Computed values

GGA-PBEsol run on Sb₄CuNiC₂S₄ (Cm) finished: mass per unit volume = 5.753 g/cm3, mean nearest-neighbor separation = 2.269 Å, unit cell dimension a = 21.00 Å, lattice parameter b = 3.563 Å, unit-cell edge length c = 6.136 Å, ∠(a, c) of the conventional cell = 106.7 deg
HSE run on (110)-oriented BiCaO₂I surface (Cmcm), 15.7 Å slab finished: VBM depth below vacuum = 6.01 eV
GGA-PBEsol run on Sn₆Ru₄Ce (I4̄2m) finished: formation energy = -0.36 eV/atom
r2SCAN-L run on InAgAu (P3m1), neutral Au monovacancy (V_Au) (site 4 of 4), 48 atoms/cell (remark: doubtful) finished: N(E) within ~0.4 eV of E_F = 0.291 states/eV per atom
EAM (force field) run on Co₃Fe₂ (R3̄m) (remark: not the ground state) finished: V/N = 11.3 Å^3/atom
r²SCAN run on (110)-oriented Ru₄NbY₃ surface (P4/mmm), 9.3 Å slab finished: E_vac − E_F = 3.76 eV
HISS run on AuSn5Sb4 (I4/mmm) finished: N(E) within ~0.2 eV of E_F = 0.438 states/eV per atom
HSE run on Ag8P (I4/mmm), neutral Ag vacancy (next to 11 Ag and 1 P), 27-atom cell, Ag-rich (remark: doubtful: it includes the strain energy of another functional's geometry) finished: formation energy E_f = 0.74 eV